Computed values

Compound, Space group, Case, Theory, Remark, Result, experiment
Si3GeO8, Cmmm, -, PBEsol, -, lowest optical phonon frequency at Γ (imaginary shown as negative) 198.7 cm⁻¹, -
CdCrMnO4, C2/c, +3.6% shear strain between [100] and [010], PET-OMat-S (machine-learned potential), -, ΔE vs. the undeformed cell 3.840 meV atom⁻¹; shearing stress 2.801 GPa, -
InGaSb2, F-43m, -, PET-OMAD-S+D3(BJ) (machine-learned potential), -, E_f -0.01 eV/atom, -
MgMnSeTe, Pm, +2% uniaxial strain parallel to [001], PBE, -, largest on-site spin moment 4.627 μ_B, -
Pt5S7Se3, P3m1, "+1.6% uniaxial strain along [1-100], other dimensions held", rev-vdW-DF2, -, ΔE vs. the undeformed cell 2.750 meV atom⁻¹; σ_uniaxial (tensile > 0) 3.001 GPa, -
ZrCr3N4, Cmmm, -, r2SCAN, -, largest on-site spin moment 2.853 μ_B, -
LaCa, P4/mmm, -, r2SCAN, -, D(E) averaged from about 0.2 eV below to about 0.2 eV above EF 1.506 states/eV per atom; Fermi-surface average of vF 3.064 10⁵ m/s, -
GeSiO4, P21, "uniaxial ε_[001] = +1.6%, ε⊥ = 0", PBEsol, doubtful, mean nearest-neighbor separation 1.665 Å, -
RbLiTa2O6, Pmm2, -, PBEsol, -, calculated smallest valence-to-conduction band gap at the same k-point 2.288 eV, -
YAgO2, P-6m2, initial space group P3m1, WC, -, volume 15.7 Å^3/atom, -
cubic double perovskite Sr2ZnMoO6, -, +1% uniaxial strain parallel to [001], PBE, -, ΔE vs. the undeformed cell 0.451 meV atom⁻¹; σ_uniaxial (tensile > 0) 1.306 GPa, -
TaCr4C5, R-3m, -, PET-OMat-S (machine-learned potential), -, lowest optical phonon frequency at Γ (imaginary shown as negative) 55.76 cm⁻¹, -
InGaPSb, R3m, -0.75% (0001) biaxial strain, PBEsol, -, lattice constant a 4.207 Å; lattice constant c 20.82 Å; theoretical density 5.265 g cm⁻³; mean nearest-neighbor separation 2.469 Å; minimum distance from Ga to its nearest neighbors 2.352 Å; longest Ga–X distance (X = first-shell neighbor) 2.606 Å, -
antifluorite Be2C, -, -, GW (G₀W₀@PBE), -, calculated smallest valence-to-conduction band gap at the same k-point 5.285 eV, -
Nb3CrP3, Cmcm, -, PBE, -, volume 15.6 Å^3/atom, -
GaAlAs2, Cm, -0.75% uniaxial strain along [100], PBEsol, -, longest Ga–X distance (X = first-shell neighbor) 2.466 Å; average transverse strain 0.161 %, -
Ag3Cu2In, P-6m2, -, PET-OMat-S (machine-learned potential), without LO-TO splitting, highest-frequency Γ mode without LO–TO splitting 193 cm⁻¹, -
AlLuO3, P3m1, -, MACE-MPA-0 (machine-learned potential), -, E_f -3.28 eV/atom, -
w-AlN, -, -, PBEsol+SOC, -, calculated band gap Eg 3.98 eV, "band gap = 6.0 eV (wurtzite, 300 K)"
Cu2ScAlO4, C2/m, "uniaxial ε_[010] = +1%, ε⊥ = 0", r2SCAN, -, mean nearest-neighbor separation 1.884 Å; minimum distance from Cu to its nearest neighbors 1.846 Å; longest Cu–X distance (X = first-shell neighbor) 1.850 Å, -
SiGe, P3m1, +1.2% uniaxial strain parallel to [11-20], PBEsol, -, lowest optical phonon frequency at Γ (imaginary shown as negative) 53.31 cm⁻¹, -
ThCr2Si2-type SrPd2Sb2, -, +0.75% (001) biaxial strain, PET-MAD-S 1.6 (machine-learned potential), -, ΔE vs. the undeformed cell 0.684 meV atom⁻¹; direction-averaged in-plane stress σip (positive for tension) 0.616 GPa, -
Sc4AlInN6, Pm, -, r2SCAN, doubtful, hole eff. mass (directional harmonic avg.) 0.681 m_e, -
CdHgSeTe, P3m1, +2.25% shear strain between [0001] and [11-20], Stillinger-Weber (force field), -, ΔE vs. the undeformed cell 0.866 meV atom⁻¹; shearing stress 0.397 GPa, -